First-principles data

compound & symmetry & case & method & remark & magnetization M [Bohr magnetons per atom] \\
\hline
ZrVNi$_2$Si$_4$ & P4mm & - & HSE12 & - & 0.19 \\
LaMnIn5 & P4/mmm & -1% biaxial strain in the (100) plane & rMS-RPBEl & - & 0.43 \\
CdCoC4N4Se4 & I-4 & - & HISS & - & 0.21 \\
SrReTeO$_6$ & P312 & - & DFT-PBEsol & - & 0.11 \\
MnCo$_2$Mg$_3$ & P4/mmm & - & DFT-PBEsol & - & 0.69 \\
MnN & I4/mmm & +2% biaxial strain in (001), no Poisson relaxation & HSE12 & - & 0.00 \\
FeAlSe3 & Cmc21 & - & DFT-PBEsol & - & 0.16 \\
Fe$_6$Cu$_3$PdNi$_2$ & P4/mmm & - & DFT-PBEsol & - & 1.43 \\
C$_{10}$H$_{12}$Br$_2$CuN$_4$O$_2$ & P$\bar{1}$ & - & BEEF-vdW & doubtful: it relaxed to a cell whose proportions differ from the given one's by over 8% & 0.03 \\
Mg4NiO5 & C2/m & spins 120° spiral & DFT-PBEsol & - & 0.00 \\
PdNi$_2$ & C2/m & - & DFT (LDA) & - & 0.56 \\
MgV$_3$N & Pm$\bar{3}$m & - & DFT (LDA) & - & 0.00 \\
CaFe2O4-type CaV$_2$O$_4$ & - & - & DFT-PBEsol & - & 0.57 \\
Ca$_5$Mn$_5$O$_{13}$ & P4/m & - & r2SCAN+rVV10 & not the ground state & 0.83 \\
Ca2Ti2As2OCl2 & I4/mmm & -0.75% biaxial strain in the (001) plane & hybrid DFT (HSE06) & - & 0.20 \\
FePd$_4$Ni$_4$ & C2/m & under biaxial strain of -2% in the (100) plane & hybrid DFT (HSE06) & - & 0.92 \\